Within r²SCAN, Sn5O9 (space group P2/m) is found to have a magnetic moment per atom of 0.00 Bohr magnetons per atom. Within r²SCAN, IrSi2 (space group Fm-3m) is found to have a magnetic moment per atom of 0.00 Bohr magnetons per atom. Within r²SCAN, DyNiSb2(102) surface (space group P4/nmm) (no spin) is found to have a work function φ of 4.44 eV. Pb6S5 (space group C2/m) was studied in r²SCAN+rVV10, where its crystallographic density D_x equals 7.78 g/cm^3, its formation energy ΔE_cp relative to the most competing phases equals 100 meV per atom, its cohesive energy per atom equals 3.60 eV per atom and its density of states at the Fermi energy equals 0.05 per eV per atom. Within HSE06, AgScS2 (space group R-3m) is found to have a theoretical bandgap energy of 2.46 eV. The (100) surface of BaBi2Si3O9(TeO3) (space group P213) was studied in r²SCAN, where its VBM depth below vacuum equals 5.71 eV. Within r²SCAN+U, Cu3VO4 (space group Cm) is found to have a magnetic moment per atom of 0.00 Bohr magnetons per atom. In the lab, InSe (phase not stated) shows a density of 5560 kg/m³. rock-salt InSe (space group Fm-3m) was studied in r²SCAN, where its crystallographic density D_x equals 6.39 g/cm^3, its formation energy ΔE_cp relative to the most competing phases equals 134 meV per atom, its cohesive energy per atom equals 3.01 eV per atom and its density of states at the Fermi energy equals 0.51 per eV per atom.